DFT results

At the PET-MAD-S 1.6 (machine-learned potential) level, rhombohedral AgBr3 (R-3m, No. 166) (remark: without LO-TO splitting) shows a top zone-centre optical mode of 177 cm⁻¹.
According to PBEsol+DMFT, hexagonal Zn3Rh2PtZr3 (P-62m, No. 189) has a max. long-lived d moment (PM state) of 0.000 μB, a maximum short-time (τ = 0) d-shell moment of 1.181 μB and a quasiparticle mass enhancement factor m*/m_b of 1.013.
At the r²SCAN level, monoclinic Ag2CO3 (P21/m, No. 11) (biaxially strained by +1.5% in the (010) plane, cell otherwise fixed) shows a computed electronic band gap of 0.85 eV. As measured, unstrained Ag2CO3 (monoclinic, P21/m) has a band gap of 2.5 eV.
At the r²SCAN level, trigonal GaIn2Te3 (P-3m1, No. 164) (biaxially strained by +2% in the (0001) plane) shows a c-axis resistivity–mean free path product of 18.44 10⁻¹⁶ Ω m² and a direction-averaged in-plane stress σ_ip (positive for tension) of 1.111 GPa.
At the GGA-PBEsol level, monoclinic NbCa3O4 (P2/c, No. 13) (remark: without LO-TO splitting) shows a top zone-centre optical mode of 491 cm⁻¹.
At the GGA-PBEsol level, monoclinic SnAu2Mg (Pm, No. 6) shows a mean atomic volume of 19.8 Å^3/atom.
According to HSE, monoclinic Cd5S4Se (Cm, No. 8) (under uniaxial strain of +3% in the [010] direction) has a mean atomic volume of 26.4 Å^3/atom.
According to r²SCAN, tetragonal CoRuY4 (I422, No. 97) (at the lattice parameters of Sc4RuCo) has a density of states N(E) averaged over approximately E_F ± 0.2 eV of 0.978 states/eV per atom.
At the GGA-PBEsol level, HgMg3Te4 (Amm2) (-1% uniaxial strain along [001]) shows a lowest q = 0 optical phonon frequency ν_opt (minus sign if imaginary) of 23.45 cm⁻¹.
At the r²SCAN level, tetragonal AuIrTi4 (P4/mmm, No. 123) (at the lattice parameters of Ti4IrCu) (remark: without LO-TO splitting) shows a top zone-centre optical mode of 360 cm⁻¹.
According to r²SCAN, trigonal CdYCsCl6 (P312, No. 149) has a lowest q = 0 optical phonon frequency ν_opt (minus sign if imaginary) of 41.65 cm⁻¹, an average ε_∞ of 2.511, a zero-frequency electronic refractive index (directional average) of 1.585 and a birefringence n_∥ − n_⊥ relative to the optic axis of -0.082.
At the WC level, ScPd2Zn (P4/mmm) shows a density of states N(E) averaged over approximately E_F ± 0.2 eV of 0.642 states/eV per atom and an average Fermi velocity of 3.829 10⁵ m/s.
According to r²SCAN, tetragonal Ni2ReTi3 (P4/mmm, No. 123) has a mean atomic volume of 14.0 Å^3/atom.
According to HSE, rhombohedral CdPbNa2Cl6 (R3, No. 146) (under uniaxial strain of +0.5% in the [1-100] direction) has a computed E_g^dir of 4.810 eV.
At the HSEsol level, monoclinic SnAg4Au (C2/m, No. 12) shows a mean atomic volume of 17.7 Å^3/atom.
According to GGA-PBEsol, marcasite FeS2 (Pnnm) (at 8 GPa) has a K_0 of 211 GPa. As measured, FeS2 (marcasite, Pnnm) at ambient pressure has a bulk modulus of 146.5 GPa (298 K, DAC XRD compression).